Calculated properties

crystal & system & functional & Wiberg bond order from Zn to the ligand's carboxyl O & Wiberg bond order from Zn to the ligand's amine N & lowest Wiberg bond order from Zn to water & highest Wiberg bond order from Zn to water \\
\hline
aqueous [Zn(C3H6NO2)(H2O)4]⁺ & octahedral, singlet, ligand bound by 1 amine N and 1 carboxyl O; ligand, in any protonation state: L-alaninate & ωB97M-V/SMD//B3LYP-D4 with no outer waters & 0.13 & 0.16 & 0.09 & 0.11 \\